Computed values

cubic La2 Mg1 Y1 (space group Fm-3m, No. 225) by HSE06 → calculated bandgap 0.00 eV
tetragonal Au1 C2 K1 (space group P42/mmc, No. 131) by HISS → calculated bandgap 3.21 eV
monoclinic Ba1 Mg1 Se2 (space group Cm, No. 8) by DSH → calculated bandgap 3.18 eV
tetragonal As2 In4 P1 Sb1 (space group P-42m, No. 111) by LDA → calculated bandgap 0.00 eV